Calculated properties

r2SCAN+U+rVV10 gives MoFeCl6 (space group P-62m, #189) a ρ_calc of 3.05 g/cc and a signed distance to the hull of all other phases (positive above) of 51 meV atom⁻¹.

r2SCAN+rVV10 gives BiSr4NTe (space group I4mm, #107) a net magnetic moment μ of 0.0 μB/atom.

r2SCAN+rVV10 gives PuO2(OH)2·H2O (space group P1, #1) (remark: the magnetic order is undecided) a net magnetic moment μ of 0.2 μB/atom.

HSE06 gives BeCN2 (space group I-4m2, #119) a calculated energy gap of 5.0 eV.